At the r2SCAN level, Cs₂Am(AsO₄)₂ [I4₁/amd] shows an electrons per atom (filled shells, As 4s) of 0.5, a band centre from the valence band top (filled shells, As 4s) of -7.99 eV, an electrons per atom (filled shells, As 4p) of 1.2, a band centre from the valence band top (filled shells, As 4p) of -4.39 eV, an electrons per atom (filled shells, O 2p) of 4.9 and a band centre from the valence band top (filled shells, O 2p) of -2.13 eV.
According to r2SCAN, Ti5CoSn3 [P63/mcm] has an electrons per atom (filled shells, Ti 3d) of 3.0, a band centre from the Fermi level (filled shells, Ti 3d) of -1.49 eV, an electrons per atom (filled shells, Co 3d) of 7.7, a band centre from the Fermi level (filled shells, Co 3d) of -2.80 eV, an electrons per atom (filled shells, Sn 5s) of 1.4 and a band centre from the Fermi level (filled shells, Sn 5s) of -7.96 eV.